tetragonal LaMnCoSi2 (I-4m2) by r2SCAN → maximum on-site magnetic moment 3.26 μ_B, μ0M 0.00 T, absolute spin polarisation at the Fermi level 0.0 %
tetragonal WOBr4 (I4) by PBE → net magnetic moment μ 0.00 μB per atom
tetragonal CdMoTeO6 (P-421m) by HSE06 → calculated Eg^dir 4.47 eV, calculated band gap in the presence of spin-orbit coupling 4.35 eV [lab value: band gap 3.59 eV (tetragonal)]
hexagonal GdIr3Si2 (P6/mmm) by r2SCAN → bulk modulus 223 GPa
monoclinic BaBe2(BO3)2 (C2/c) by r2SCAN → calculated bandgap energy 4.89 eV
rhombohedral Na2PtBr6 (R-3) by r2SCAN+rVV10 → mass density 4.84 g/cm³, energy of cohesion 2.92 eV atom⁻¹
monoclinic AgP2O6 (P21/c) by r2SCAN → net magnetic moment μ 0.11 μB per atom
tetragonal BaMgSn (P4/nmm) by r2SCAN → bulk modulus 33 GPa